| formula | symmetry | case | theory | result |
|---|---|---|---|---|
| Sc₂Ti₃Ge₃ | No. 193 | (0001) facet | r2SCAN | surface energy γ 1.39 J/m^2 |
| Mo₂OsIr₂N | No. 156 | - | r2SCAN | theoretical density 16.61 g/cm^3; decomposition energy (negative if stable) 109 meV per atom; cohesive energy 6.69 eV per atom; electronic DOS g(EF) 0.43 per eV per atom |